HSE06 on r²SCAN geometries gives an In atom (bonded to 6 O; to 5 O without the defect; 2.70 Å from the defect) at interstitial H (charge +1; as a hydroxyl; nearest metals Zn at 2.3 Å, In at 2.6 Å, In at 2.7 Å, In at 2.7 Å and In at 2.8 Å) in non-crystalline In-Zn oxide of metal composition In:Zn = 2:1 (remark: such values missed their lab check, which had only other elements; a learned potential made the glass; the structure isn't a minimum in HSE06) a quadrupole coupling C_Q of ¹¹⁵In of 257 MHz.

HSE06-D3(BJ)//r²SCAN+rVV10 predicts that the reaction Sc* + 3 F* + 2 Ga(NMe2)3(g) → Sc vacancy + ScF(NMe2)2(g) + 2 GaF(NMe2)2(g) at a top Sc atom (originally bonded to 6 F) on ScF3(100) surface at a six-coordinate site (1.62 nm² slab cell) (remark: r2SCAN+rVV10 missed its lab check on which materials etch; includes a rearrangement of the surface; the vacancy's form may be peculiar to r2SCAN+rVV10) has an overall reaction energy per atom removed of 6.20 eV.

PBEsol ΔSCF on r²SCAN geometries predicts that a Ge substitutional on La complexed with a La-site vacancy (Ge_{La}–V_{La}) in hexagonal La2O3 (space group #164) (charge -2, atom: O with 1 Ge at 1.76 Å and 3 La at 2.53 to 3.06 Å, 1.8 Å from the defect) (remark: such values missed their lab check) has a core-level O 1s binding-energy shift (relative to the same site in the perfect crystal) of 0.72 eV and a core-level O 1s binding-energy shift (relative to the mean over O's sites in the perfect crystal) of 0.85 eV.

HSE06 (partly with r²SCAN force constants) + T-matrix gives an interstitial Zn atom (Zn_{i}) in B3 AlP (defect charge of +2) (remark: not checked against measurements; the defect's scattering is probably a little low; a charged defect's resonance can depend on the cell's size) a lowest resonant phonon-scattering frequency (sharp or broad, from the scattering phase shifts) of 3.1 THz.

r²SCAN+rVV10 gives the reaction SiH3CH3(g) → SiH2CH3* + H* (dissociative adsorption; SiH2CH3 goes to the P atom and H to the Ge atom) at the two atoms of one dimer (bare Ge and bare P) on clean (001) surface of germanium with 2×1 periodicity (in-plane supercell area 2.56 nm²) (remark: not checked against measurements) an adsorption energy before reaction (negative if bound) of -0.44 eV and a reaction energy (from the separated reactants to the product) of -1.46 eV.

HSE06 on r²SCAN geometries gives Zn-site-doped ZnO (P63mc, [P]/([P]+[Zn]) = 2.78%, N_P = 1.2×10²¹ cm⁻³) (supercell with periodic neutral dopants, lattice constants from r2SCAN for the undoped host, m site, no spin-orbit) (remark: this method missed its lab check; another form is close in energy, and other methods may prefer it) a rise of the absorption edge (undoped host with as many electrons in rigid bands) of 1.320 eV, an optical effective mass (undoped host with as many electrons in rigid bands) of 0.447 m_e and a unscreened plasma energy (undoped host with as many electrons in rigid bands) of 1.90 eV.

RPBE//r²SCAN+rVV10 gives the reaction Hf* + 4 Cl* + 4 CH3COOH(g) → Hf vacancy + Hf(CH3COO)4(g) + 4 HCl(g) at a top Hf atom (originally bonded to 4 O and 3 Cl) on m-HfO2(-111) chlorinated to 9.2 Cl per nm² (1.31 nm² slab cell) (remark: r2SCAN+rVV10 missed its lab check on which materials etch; includes the strain of a crowded layer; may include a rearrangement of the surface) an overall reaction energy per atom removed of -1.93 eV.

r²SCAN+rVV10 gives the reaction Si-O + HF → Si-F + H-O of one molecule with one Si-O bond in amorphous-phase La2Si2O7 (at the bond with the most stable TS found) (remark: barely checked against measurements; a learned potential made the glass; probably about 0.2 eV too low, to judge by coupled cluster on molecules; the search is unsure in glasses with a metal; the molecule may have easier ways to react; the attacked bond doesn't fully break; includes the molecule's move from another atom, where it may react more easily) an activation barrier (from the molecule's lowest state beside the bond) of 0.02 eV.